BaCu₄As₂ (Cmmm), under an applied pressure of 10 GPa
functional: r²SCAN
lowest optical-branch frequency at the BZ center (negative for an imaginary mode): 47.51 cm^-1

MgHgS2 (C2/m)
functional: GGA-PBEsol
elastic-constant Debye temperature TD: 193.7 K

In3Ga5P2As6 (R3m)
functional: r²SCAN
remark: without LO-TO splitting
ω_max(Γ): 363 cm^-1

LuZr₃Al₈ (P3m1)
functional: r²SCAN
density of electronic states g(E) within roughly 0.4 eV on either side of the Fermi level: 0.387 states/eV per atom

IrPtNiSi₃ (R3m), lattice parameters set to CoPtNiSi₃ values
functional: GGA-PBEsol
density of electronic states g(E) within roughly 0.2 eV on either side of the Fermi level: 0.437 states/eV per atom

MgCd₂SSe₂ (P3m1)
functional: WC
calculated direct gap Eg,dir: 0.786 eV

Ta₂RuAl₃ (P6₃/mmc)
functional: MACE-MPA-0 (machine-learned potential)
elastic stiffness constant C44: 95.93 GPa
Poisson's ratio (Hill): 0.302
speed of sound (longitudinal, polycrystalline): 5.494 km s⁻¹
transverse wave speed cT in a polycrystalline solid: 2.926 km s⁻¹
elastic-constant Debye temperature TD: 390.1 K

ordered La₂Se₂.₅S₀.₅ (P1̄)
functional: GGA-PBEsol
orientationally averaged effective hole mass (harmonic average): 0.972 m_e
Hill-averaged shear modulus GH: 17.92 GPa
VRH-averaged elastic modulus E: 46.99 GPa
Poisson's ratio (Hill): 0.311
speed of sound (longitudinal, polycrystalline): 3.622 km s⁻¹

LaCN₂Br (P2₁/m)
functional: GGA-PBEsol
static dielectric constant κ: 14.2

zirconium(IV) sulfide (Pbca)
functional: r²SCAN
a: 6.188 Å
lattice parameter b: 12.10 Å
c-axis length: 6.450 Å
crystal density: 4.271 g/cm³
average nearest-neighbor distance ⟨dNN⟩: 2.541 Å
expt.: ZrS2 (phase not stated): density 3.87 g/cm³ (hexagonal)

La₂Au₄Zn₂GaSn (C222)
functional: HSE
calculated band gap: 0.00 eV

KRbAgRhF₆ (F4̄3m)
functional: GGA-PBEsol
static dielectric constant κ: 14.9

ZrNiAuAl (P3̄m1)
functional: GGA-PBEsol
bulk modulus B: 157 GPa

Ge₄As₇N (R3)
functional: HSE
calculated band gap: 0.00 eV

W₃S₈O (Cmmm)
functional: HSE
heat of formation: 0.01 eV/atom

Hg₂AlBiO₆ (R3), lattice parameters set to Cd₂AlBiO₆ values
functional: HSE
calculated direct gap Eg,dir: 1.481 eV

LaAsO₃ (R3m)
functional: r²SCAN+D3(BJ)-ATM
remark: without LO-TO splitting
ω_max(Γ): 748 cm^-1

ordered CuGaSe₁.₅S₀.₅ (C2), under an applied pressure of 4 GPa
functional: SevenNet-l3i5 (machine-learned potential)
V/N: 20.5 Å³ per atom

cubic pyrochlore calcium pyrotantalate, [111] axis strained uniaxially by -3%
functional: B3LYP+SOC
calculated direct gap Eg,dir: 3.963 eV
strain-induced change in total energy: 10.61 meV atom⁻¹
uniaxial stress σ (positive in tension): -8.607 GPa

Ti₅CrSe₆ (P3̄1m)
functional: PBEsol+SOC
net magnetization: 0.14 Bohr magnetons per atom

zinc-blende ZnS, +3% shear deformation between [110] and [001]
functional: GGA-PBEsol
strain-induced change in total energy: 2.640 meV atom⁻¹
tangential stress: 1.462 GPa

MoTa2NbC4 (P4/mmm)
functional: GGA-PBEsol
heat of formation: -0.48 eV/atom

Cd₃Zn₃S₅Se (P3m1)
functional: r²SCAN
V/N: 22.9 Å³ per atom

ordered Ca₂CuSb₀.₅As₀.₅Bi (Cm)
functional: DFT-LDA
remark: doubtful: it includes the strain energy of another functional's geometry
heat of formation: -0.68 eV/atom